Computed values

C2/m CuAl(10-1) on P-3m1 BaMg2Sb2(0001)
functional: r2SCAN+rVV10
shortest distance across: 2.55 Å
interface dipole: 1.10 eV

Pnma Sb2S3(100) with an I-42d CuInS2(110) overlayer
functional: r2SCAN+rVV10 with HSE06 band edges
valence offset (film less substrate): 0.61 eV
conduction offset (film less substrate): 0.01 eV

F-43m LiZnP(110) covered by R32 Ni3Se2(10-11)
functional: r2SCAN+rVV10 with HSE06 band edges
remark: this method failed a lab check: a barrier's change between two metals on one substrate
electron barrier: 0.90 eV
hole barrier: 0.95 eV

F-43m SiGe(110)/F-43m InSb(110) interface
functional: r2SCAN+rVV10
work of separation: 1.44 J/m²
shortest distance across: 2.55 Å
interface dipole: 0.84 eV

ZnTe(110) covered by NbPt2
functional: r²SCAN
interface energy: 1.15 J/m²

Ge/Si0.25Ge0.75(001) heterojunction with an interfacial Ge or Si atom replaced by N, 1.59×10¹⁴/cm²
functional: HSE
remark: another sort of site lies lower; the alloy is an ordered stand-in
energy relative to the main interface site (in place of Ge, in the interior of Si0.25Ge0.75): 0.00 eV
energy relative to the main interface site (as an interstitial, in the interface): -1.05 eV
energy relative to the main interface site (in place of Ge, in the second atomic layer of Si0.25Ge0.75): 0.02 eV
energy relative to the main interface site (in place of Ge, in the first atomic layer of Si0.25Ge0.75): 0.00 eV
energy relative to the main interface site (in place of Ge, in the interior of Ge): 0.15 eV

amorphous Y0.6Be0.4O1.3/4H-SiC
functional: dielectric-dependent PBE0
remark: a learned potential made the glass
computed insulator gap: 6.346 eV

P4_2/mnm MnF2(101)/I4_1/amd ZrSiO4(110) interface
functional: r2SCAN+rVV10
work of separation: 1.40 J/m²
shortest distance across: 1.97 Å
interface dipole: -1.33 eV

I-42m Cu2HgGeS4(110) on Pnma YScO3(100)
functional: r2SCAN+rVV10 with HSE06 band edges
valence offset (film less substrate): 1.89 eV
conduction offset (film less substrate): -3.33 eV

Ia-3d Y3Al5O12(110) with a Fm-3m Rb2Te(110) overlayer
functional: r2SCAN+rVV10 with HSE06 band edges
valence offset (film less substrate): 2.43 eV
conduction offset (film less substrate): -1.29 eV

P4/mmm MnAl(001) on Pnma NdScO3(100)
functional: r2SCAN+rVV10
shortest distance across: 1.94 Å
interface dipole: 2.25 eV

CdSe0.6875S0.3125/GaSb heterojunction, coherently strained to (110)-oriented GaSb
functional: HSE06+SOC
hole barrier from the first layer into the second: -1.571 eV
computed first layer's gap: 1.473 eV
computed second layer's gap: 0.593 eV

R-3m YOF(0001) on Fm-3m BaF2(111)
functional: r2SCAN+rVV10
work of separation: 0.52 J/m²
shortest distance across: 2.22 Å
interface dipole: 0.68 eV

Ta3Cr on amorphous ZrO2
functional: r²SCAN
remark: a learned potential made the glass; this method failed a lab check: effective work function on HfO₂
effective work function: 3.892 eV

Pbca PdSe2(001)/I4_1/amd BaCu2O2(001) interface
functional: r2SCAN+rVV10
work of separation: 0.88 J/m²
shortest distance across: 2.39 Å
interface dipole: 1.39 eV

substitutional B on the Ga or In site at the In0.25Ga0.75N/GaN(0001) heterointerface, 2.85×10¹⁴/cm²
functional: HSE
segregation energy (from the interior of GaN): -0.65 eV
segregation energy (from the interior of In0.25Ga0.75N): -0.08 eV
partition energy (inside In0.25Ga0.75N less inside GaN): -0.57 eV
shift of the band offsets (In0.25Ga0.75N less GaN): -0.16 eV